{"formula": "CaLaAu2", "sg": "Fm-3m", "xc": "DFT-r2SCAN", "Ca 3d partial density of states at the Fermi level per eV per Ca atom": 0.42, "La 5d partial density of states at the Fermi level per eV per La atom": 1.07, "La 4f partial density of states at the Fermi level per eV per La atom": 0.15, "Au 5d partial density of states at the Fermi level per eV per Au atom": 0.075}
{"formula": "Ni4TiS4 (nickel titanium sulfide)", "sg": "I-42m", "xc": "DFT-r2SCAN", "Ni 3d partial density of states at the Fermi level per eV per Ni atom": 0.99, "Ti 3d partial density of states at the Fermi level per eV per Ti atom": 0.41, "S 3p partial density of states at the Fermi level per eV per S atom": 0.38}
{"formula": "intermetallic YGaSn", "sg": "P3m1", "xc": "DFT-r2SCAN", "Y 4d partial density of states at the Fermi level per eV per Y atom": 0.077, "Ga 4s partial density of states at the Fermi level per eV per Ga atom": 0.006, "Ga 4p partial density of states at the Fermi level per eV per Ga atom": 0.022, "Sn 5s partial density of states at the Fermi level per eV per Sn atom": 0.004, "Sn 5p partial density of states at the Fermi level per eV per Sn atom": 0.034}
{"formula": "Fe1 Ge1 Sc2 Si1", "sg": "C2/m", "xc": "DFT-r2SCAN", "Sc 3d partial density of states at the Fermi level per eV per Sc atom": 0.46, "Fe 3d partial density of states at the Fermi level per eV per Fe atom": 0.51, "Ge 4s partial density of states at the Fermi level per eV per Ge atom": 0.009, "Ge 4p partial density of states at the Fermi level per eV per Ge atom": 0.093, "Si 3p partial density of states at the Fermi level per eV per Si atom": 0.098}
{"formula": "intermetallic Sr3Ir4Sn4", "sg": "I-43m", "xc": "DFT-r2SCAN", "Sr 4d partial density of states at the Fermi level per eV per Sr atom": 0.51, "Ir 5d partial density of states at the Fermi level per eV per Ir atom": 0.75, "Sn 5s partial density of states at the Fermi level per eV per Sn atom": 0.071, "Sn 5p partial density of states at the Fermi level per eV per Sn atom": 0.48}
{"formula": "intermetallic Mg4Pd2In3", "sg": "C2/m", "xc": "DFT-r2SCAN", "Pd 4d partial density of states at the Fermi level per eV per Pd atom": 0.12, "In 5s partial density of states at the Fermi level per eV per In atom": 0.054, "In 5p partial density of states at the Fermi level per eV per In atom": 0.42}
{"formula": "Mg2Au3Sn", "sg": "P4/mmm", "xc": "DFT-r2SCAN", "Au 5d partial density of states at the Fermi level per eV per Au atom": 0.046, "Sn 5s partial density of states at the Fermi level per eV per Sn atom": 0.070, "Sn 5p partial density of states at the Fermi level per eV per Sn atom": 0.33}
{"formula": "intermetallic Ca2Au6Zn9", "sg": "P6/mmm", "xc": "DFT-r2SCAN", "Ca 3d partial density of states at the Fermi level per eV per Ca atom": 0.42, "Au 5d partial density of states at the Fermi level per eV per Au atom": 0.066, "Zn 3d partial density of states at the Fermi level per eV per Zn atom": 0.006}
{"formula": "La5Ir2Sb (lanthanum iridium antimonide)", "sg": "I4/mcm", "xc": "DFT-r2SCAN", "La 5d partial density of states at the Fermi level per eV per La atom": 0.84, "La 4f partial density of states at the Fermi level per eV per La atom": 0.087, "Ir 5d partial density of states at the Fermi level per eV per Ir atom": 0.22, "Sb 5s partial density of states at the Fermi level per eV per Sb atom": 0.029, "Sb 5p partial density of states at the Fermi level per eV per Sb atom": 0.17}
{"formula": "intermetallic La2Cu3Zn2", "sg": "C2/m", "xc": "DFT-r2SCAN", "La 5d partial density of states at the Fermi level per eV per La atom": 1.31, "La 4f partial density of states at the Fermi level per eV per La atom": 0.15, "Cu 3d partial density of states at the Fermi level per eV per Cu atom": 0.11, "Zn 3d partial density of states at the Fermi level per eV per Zn atom": 0.011}
{"formula": "intermetallic Ca3Pt8Au", "sg": "R3m", "xc": "DFT-r2SCAN", "Ca 3d partial density of states at the Fermi level per eV per Ca atom": 0.27, "Pt 5d partial density of states at the Fermi level per eV per Pt atom": 0.60, "Au 5d partial density of states at the Fermi level per eV per Au atom": 0.063}
{"formula": "MgMnPt2", "sg": "I4/mmm", "xc": "DFT-r2SCAN", "Mn 3d partial density of states at the Fermi level per eV per Mn atom": 0.13, "Pt 5d partial density of states at the Fermi level per eV per Pt atom": 0.084}
{"formula": "intermetallic Mg3Ag2Al", "sg": "Fd-3m", "xc": "DFT-r2SCAN", "Ag 4d partial density of states at the Fermi level per eV per Ag atom": 0.057, "Al 3p partial density of states at the Fermi level per eV per Al atom": 0.53}
{"formula": "As2 S3 Sn6 Te1", "sg": "C2/m", "xc": "r2SCAN+rVV10", "S 3p partial density of states at the Fermi level per eV per S atom": 0.29}
{"formula": "CrNb2Se4 (chromium niobium selenide)", "sg": "C2/m", "xc": "DFT-r2SCAN", "Cr 3d partial density of states at the Fermi level per eV per Cr atom": 0.32, "Nb 4d partial density of states at the Fermi level per eV per Nb atom": 0.67, "Se 4p partial density of states at the Fermi level per eV per Se atom": 0.096}
{"formula": "Pt2Ag5Au5", "sg": "C2/m", "xc": "DFT-r2SCAN", "Pt 5d partial density of states at the Fermi level per eV per Pt atom": 0.28, "Ag 4d partial density of states at the Fermi level per eV per Ag atom": 0.048, "Au 5d partial density of states at the Fermi level per eV per Au atom": 0.070}